DFT results

According to r2SCAN, CaLi₂O₂ (#164) has a crystallographic density D_x of 2.74 g/cm3 and a cohesion energy of 4.63 eV atom⁻¹.

According to r2SCAN, FGaH₂O₂ (#19) has an interband spacing to the next-higher band at the electron band edge of 2.65 eV, a minimum VB1–VB2 splitting over states near the VBM of 0.00 eV, an effective hole mass m_h* along the direction of smallest mass of 2.99 m₀, a largest principal effective mass of holes of 10.04 m₀, a depth of the highest opposite-spin valence state below the valence band maximum of 0.00 eV and a VB1–VB2 splitting at the VBM of 0.06 eV.

At the r²SCAN+rVV10 level, NaAgF4 (Cmc21) shows an enthalpy of formation of -1.87 eV atom⁻¹.

According to r2SCAN, B₂ClSc₂ (#194) (face: (0 0 1)) has a proportion of the equilibrium crystal habit covered by {0001} faces of 55 %.

According to r2SCAN, Ho3Sb5O12 (I-43m) (remark: 4f moments left out) has a magnetic moment per atom of 0.00 Bohr magnetons per atom.

At the r²SCAN+rVV10 level, As₂Cd₂SSr₂ (#166) shows a calculated band gap E_g of 1.27 eV.

According to r2SCAN, Li2CuN (P-3m1) has a magnetic moment per atom of 0.00 Bohr magnetons per atom.

According to r2SCAN, F₆SnSr (#84) has an average electron effective mass of 0.70 m₀.

At the r²SCAN+U+rVV10 level, the (0001) facet of Ni₄O₈Sr (#166) shows an E_vac − E_VBM of 2.74 eV.

At the r2SCAN level, NiPd (#166) shows an incompressibility of 194 GPa.

At the HSE06 level, CaGa₄O₈Zn (#216) shows a calculated lowest direct bandgap of 4.35 eV.

According to r2SCAN, the (10-14) facet of C₂HfTa (#166) has an E_ad (intact CH₄, r2SCAN) of -0.15 eV.